DFT results

When NiAl$_{3}$ (Pmmm) is calculated with SCAN, the volume is 14 Å³/atom.